First-principles data

When the reaction O-WF5* + glycol → O-WF4(OCH2CH2OH)* + HF (co-reactant's ligand exchange; following O-H* + WF6 → O-WF5* + HF; the grafted W is bonded to one O of the surface) on OH-terminated α-cristobalite SiO$_{2}$(101) with 4.9 OH nm⁻² as single silanols (simulation box cross-sectional area: 1.63 nm2) is calculated with HSE06-D3(BJ)//r2SCAN+rVV10 with a ωB97M-V cluster correction (remark: r2SCAN+rVV10 missed its lab check on barriers), the barrier height ΔE‡ referenced to the adsorbed reactant state is 0.92 eV, the barrier height measured from the separated reactants is -0.15 eV and the reverse barrier from the adsorbed products is 0.84 eV.
We ran r2SCAN+rVV10 on the reaction CH3* + H* → CH4(g) (recombinative desorption) at facing atoms of two dimer rows (Ge-CH3 and Ge-H) on Ge(001)-(2×1), bare except at the reaction site (slab model with a 2.56 nm² lateral cell) (remark: this method missed its lab check on barriers) and found that its reaction barrier is 1.98 eV and its reverse barrier from the adsorbed products is 1.62 eV.
We ran HSE06-D3(BJ)//r2SCAN+rVV10 on the etch step (*Si)2(*SiH)SiH + Br(g) → (*Si)2(*SiH)Si• + HBr(g) (Br• taking H) on (2×1)-reconstructed Si(100) surface with each dimer atom capped by a single H (simulation box with 1.18 nm² in-plane area) (remark: this method missed its lab check on barriers; a barrierless path may exist; a lower path may exist; semilocal DFT tends to lower or remove radicals' barriers; the saddle may be that of another motion) and found that its reaction barrier relative to the initial structure of the pathway is -0.02 eV.
We ran HSE06-D3(BJ)//r2SCAN+rVV10 with a CCSD(T) cluster correction on the reaction N-SiH3* + N2H4 → N-SiH2(NHNH2)* + H2 (co-reactant's ligand exchange; following N-H* + SiH3(NiPr2) → N-SiH3* + HNiPr2; the grafted Si is bonded to one NH of the surface) on β-Si3N4(0001) with 6.0 NH2 and 6.0 NH per nm² (1.50 nm² cell) (remark: r2SCAN+rVV10 missed its lab check on barriers; a higher saddle may lie on the way; the saddle covers only a later part of the step) and found that its barrier height ΔE‡ referenced to the adsorbed reactant state is 1.58 eV and its barrier height measured from the separated reactants is 1.15 eV.
We ran rev-vdW-DF2//r2SCAN+rVV10 on the etch step *Al + *OH + HF(g) + HF(g) → *Al-F + HF(g) + H2O(g) (HF turning OH into H2O, with a second HF as the proton's relay) on hydroxylated α-Al$_{2}$O$_{3}$(1$\bar{1}$02) with 4.1 terminal and 4.1 bridging OH per nm² (simulation box with 1.22 nm² in-plane area) (remark: not checked against measurements; a higher saddle may lie on the way; a lower path may exist; the saddle covers only a later part of the step) and found that its reaction barrier relative to the initial structure of the pathway is 0.56 eV, its energy of the transition state with respect to the infinitely separated reactants is -1.86 eV and its max(E$_{later}$ − E$_{earlier}$) over all pairs of states on the reaction pathway, desorption included is 2.63 eV.
When the reaction AsH3(g) → AsH2* + H* (dissociative adsorption; AsH2 goes to the Al atom and H to the N atom) at two top atoms that face each other across a trough (bare Al and bare N) on clean (10$\bar{1}$0) AlN (simulation box cross-sectional area: 1.23 nm2) is calculated with RPBE//r2SCAN+rVV10 (remark: r2SCAN+rVV10 missed its lab check on barriers), the barrier height ΔE‡ referenced to the adsorbed reactant state is 0.32 eV, the barrier height measured from the separated reactants is -0.08 eV and the reverse activation barrier E$_{a}$,r is 1.29 eV.